Q: What does r²SCAN give for orthorhombic BaPdPb (010) (Pnma)?
A: The work function φ is 3.0 eV.

Task: estimate the r2SCAN+U result for rhombohedral La₂CuFeO₆ (R3̄).
Answer: density 6.94 g cm⁻³ and signed distance to the hull of all other phases (positive above) -3 meV atom⁻¹

Task: estimate the r²SCAN result for Na7Lu8AuS16 (P2).
Answer: E_f -2.0 eV atom⁻¹

Task: estimate the VASP (PBEsol with hybrid band edges) result for GaP doped to 10^16.4 cm⁻³ with beryllium, grown at 725 °C in 10^−1.5 bar of hydrogen with the anion chemical potential a fraction 0 of the way from the anion-poor to the anion-rich limit, and subsequently annealed at 375 °C.
Answer: log₁₀ of the valence-band hole concentration in cm⁻³ 16.39 and thermodynamic supersaturation -0.800 eV

Q: What does GGA-PBE give for tetragonal YCo₂B₂ (001) (I4/mmm) (no spin)?
A: The surface energy is 1.9 J m-2.

Task: estimate the HSE (25% exact exchange in Si, 33% in Ge) result for Ga-doped GeSi (25% Si, [Ga] = 10^19.45 cm⁻³) grown at 900 °C.
Answer: acceptor level above the valence band maximum 0.0202 eV

Q: What does PBE activation and segregation energies in a Korhonen-type stress, solute and void model give for Cu(0.13% In) with Σ5(310) grain boundaries and 70 nm grain size?
A: The base-10 logarithm of the lifetime in hours is 2.86.

Task: estimate the r2SCAN, with polar phonons by Feynman's polaron result for cubic Rb₂HfTeO₆ (Fm3̄m).
Answer: Fröhlich polaron mass for electrons 0.603 m_e and effective mass of the large hole polaron 4.940 m_e